DFT results

Crystal  Space group  Case  Functional  Remark  Result
ferroelectric orthorhombic HfO2  -  silicon replacing hafnium complexed with yttrium replacing hafnium  HSE  -  total magnetic moment in charge state 0 1 μB; total magnetic moment in charge state -1 0 μB; total magnetic moment in charge state -3 0 μB
β-Ga2O3  C2/m  Be on Ga's site next to N on O's site  HSE  Be_Ga–N_O(+4) has rearranged away from the named sites; Be_Ga–N_O(+4) may not be converged; the host may rearrange around Be_Ga–N_O(+4)  total magnetic moment in charge state +4 0 μB
alpha-Al2O3  -  magnesium replacing aluminum complexed with nitrogen replacing oxygen  HSE  Mg_Al–N_O(+4) can rearrange into a lower defect; Mg_Al–N_O(+4) may not be converged  total magnetic moment in charge state +4 0 μB
low quartz (SiO2)  -  magnesium replacing silicon complexed with a sodium interstitial defect  HSE  the host may rearrange around Mg_Si–Na_i(+2)  total magnetic moment in charge state +2 1 μB
diamond cubic Si  Fd-3m  Al on Si's site next to interstitial Ni  HSE  -  total magnetic moment in charge state 0 1 μB; total magnetic moment in charge state -1 0 μB
wurtzite GaN  P63mc  B on Ga's site next to Cd on Ga's site  HSE  -  total magnetic moment in charge state +1 2 μB; total magnetic moment in charge state 0 1 μB; total magnetic moment in charge state -1 0 μB
monoclinic ZrO2  P21/c  C on O's site next to a vacancy of O  HSE  C_O–v_O(+6) may not be converged  total magnetic moment in charge state +6 0 μB
β-Si3N4  -  carbon replacing nitrogen complexed with a silicon-on-nitrogen antisite  HSE  the host may rearrange around C_N–Si_N(+4); C_N–Si_N(+4) may not be converged  total magnetic moment in charge state +4 0 μB
hafnium zirconium oxide (HfZrO4)  Pc  strontium replacing hafnium complexed with a hydrogen interstitial defect, atomically ordered alloy  HSE  the host may rearrange around Sr_Hf–H_i(+2)  total magnetic moment in charge state +2 1 μB
bixbyite In2O3  -  silicon replacing indium complexed with tungsten replacing indium  HSE  -  total magnetic moment in charge state +4 0 μB
indium phosphide (InP)  -  nitrogen replacing phosphorus complexed with an indium vacancy  HSE  N_P–v_In(+1) can rearrange into a lower defect; the host may rearrange around N_P–v_In(+1); N_P–v_In can rearrange into a lower defect  total magnetic moment in charge state +1 0 μB
diamond-cubic Ge  Fd-3m  N on Ge's site next to S on Ge's site  HSE  -  total magnetic moment in charge state +1 0 μB
4H-SiC  P63mc  Mg on Si's site next to P on C's site  HSE  -  total magnetic moment in charge state 0 1 μB; total magnetic moment in charge state -1 0 μB
zinc-blende BN  -  carbon replacing boron complexed with a nitrogen vacancy  HSE  C_B–v_N(-2) can rearrange into a lower defect; the host may rearrange around C_B–v_N(-2); C_B–v_N can rearrange into a lower defect  total magnetic moment in charge state -2 0 μB
cubic Y2O3  -  silicon replacing yttrium complexed with the oxygen self-interstitial  HSE  the host may rearrange around Si_Y–O_i(+3)  total magnetic moment in charge state +3 0 μB
zinc-blende ZnS  F-43m  Na on Zn's site  HSE  -  total magnetic moment in charge state -1 0 μB